ZnTa₂O₆ in C2/m | EV93 (remark: doubtful) | electron effective mass: 0.98 mₑ
LiF₂H in R3̄m, (101̄0) facet, 4.3-Å-thick slab | r²SCAN | ionization energy: 7.6 eV
MnRuFeGa in R3m, neutral antisite Fe on the Ga sublattice, 32 atoms per supercell | BEEF-vdW (remark: doubtful) | average DOS within approximately ±0.4 eV of the Fermi level: 0.702 states/eV per atom | spin polarisation in the vicinity of the Fermi level: 0.37 % | total magnetization of the cell: 4.902 μB | largest local magnetic moment (spin contribution): 2.706 μB
CsRbTe3 in Cmc21 | vdW-DF-cx | heat of formation: -0.9 eV atom⁻¹
CuAg3Pb2Te6 in P1 | PBEsol | average distance d_avg from Ag to the 4 nearest atoms: 2.728 angstrom
HgBi2 in P-3m1, (10-11) surface, 9.4 Å film | r²SCAN | average distance from each atom to its closest neighbor: 2.992 angstrom | geometric slab thickness excluding atomic radii: 8.628 angstrom | shortest interatomic distance: 2.971 angstrom
WB₂ in R3̄m, (112̄0) facet, 9.0-Å-thick slab | r²SCAN | average distance from each atom to its closest neighbor: 1.901 angstrom | geometric slab thickness excluding atomic radii: 7.694 angstrom | shortest interatomic distance: 1.661 angstrom
ZrRu₂Si₂ in I4/mmm, (100) facet, 6.1-Å-thick slab | PBEsol | surface energy γ: 2.6 J/m²